Computed values

1. clean Si(001)-2×1, reaction SbH3(g) → SbH2* + H* (dissociative adsorption) at the two atoms of one dimer (bare Si and bare Si), 2.36 nm² cell: r²SCAN+rVV10 zero-point energy correction to the activation energy from the adsorbed state -0.06 eV, zero-point energy correction to the transition-state energy relative to the separated reactants 0.00 eV, ZPE(adsorbed state before reaction) − ZPE(separated reactants) 0.05 eV, zero-point vibrational contribution to the energy of reaction, with the separated reactants as the zero of energy and the product as the final state 0.08 eV